First-principles data

According to DFT-r2SCAN, La3Au2Zn3 in Cmcm has a shortest Zn–Zn bond length of 2.56 angstrom, a minimum Au–Zn interatomic distance of 2.67 angstrom, a minimum La–Zn interatomic distance of 3.13 angstrom and a minimum La–Au interatomic distance of 3.18 angstrom.
At the r2SCAN+rVV10 level, C16H13NO4S in P-1 shows a minimum H–N interatomic distance of 1.02 angstrom, a minimum C–H interatomic distance of 1.08 angstrom, a minimum C–O interatomic distance of 1.21 angstrom, a shortest C–C bond length of 1.36 angstrom and a minimum O–S interatomic distance of 1.43 angstrom.
At the r2SCAN+rVV10 level, In(HF2)F2 in C2/c shows a minimum H–F interatomic distance of 1.14 angstrom and a minimum In–F interatomic distance of 2.07 angstrom.
At the DFT-r2SCAN level, Ti2TaZn in P4/mmm shows a minimum Ti–Ta interatomic distance of 2.84 angstrom and a minimum Ti–Zn interatomic distance of 2.84 angstrom.